Simulation summary

KFeP (space group P6₃/mmc, #194) was studied in DFT (r2SCAN), where its calculated minimum direct band gap equals 0.96 eV.

Rb₂BaC₄ (space group P-3m1, #164) was studied in hybrid DFT (HSE06), where its calculated minimum direct band gap equals 4.49 eV.